compound	system	theory	remark	result
InGaZnO4 in the amorphous phase	O atom (bonded to 2 In and 1 Zn; to 2 In, 1 Ga and 1 Zn without the defect; 3.70 Å from the defect) at interstitial H (charge +1; as a hydroxyl; nearest metals Ga at 2.6 Å, In at 2.6 Å, Zn at 2.6 Å, Zn at 2.9 Å and Ga at 3.2 Å)	r2SCAN meta-GGA	not checked against measurements; a learned potential made the glass; includes a lasting rearrangement of the glass; without the cell's charged background, about 0.2 eV higher per unit of positive charge; with the core hole its sign may differ	initial-state O 1s binding energy relative to the average for oxygen in the defect-free film -0.17 eV; O 1s binding energy shift in the initial-state approximation, relative to the same atom without the defect -0.16 eV
K single atom + V_Se(top) in free-standing 1T-HfSe2 monolayer	adatom arriving from the upper side, at its relaxed position, 47-atom periodic layer	r²SCAN+rVV10	-	ε_HOMO relative to E_vac on the atom's side -4.21 eV; energy of the lowest unoccupied state referenced to the atom-side vacuum level -4.13 eV